crystal  symmetry  functional  remark  mixing energy relative to KTcO₄ and RbTcO₄ in the I41/a structure [meV atom⁻¹]
RbKTc2O8  I-4  WC  doubtful: it includes the strain energy of another functional's geometry  1.722